Simulation summary

## SrRuO$_5$ (space group P4/nmm, No. 129)
r2SCAN results
calculated E$_{gap}$: 0.6 eV

## NiCoScF$_7$ (space group P2$_1$2$_1$2, No. 18)
r²SCAN+U results
calculated E$_{gap}$: 3.8 eV

## ZnNiZrO$_4$ (space group P4$_1$22, No. 91)
r²SCAN+U results
calculated E$_{gap}$: 3.5 eV

## TaW$_4$C$_5$ (space group R3m, No. 160)
r2SCAN results
calculated E$_{gap}$: 0.0 eV

## K2VO(SeO4)2 (space group P212121)
r²SCAN+U+rVV10 results
calculated E$_{gap}$: 2.3 eV

## ScTi$_4$P$_5$ (space group R$\bar{3}$m, No. 166)
r²SCAN+rVV10 results
calculated E$_{gap}$: 0.0 eV

## B$_2$S (space group I4$_1$/amd, No. 141)
r2SCAN results
calculated E$_{gap}$: 1.1 eV

## Ca2ZrCrC2N2 (space group P6_3/mmc)
r2SCAN results
calculated E$_{gap}$: 0.0 eV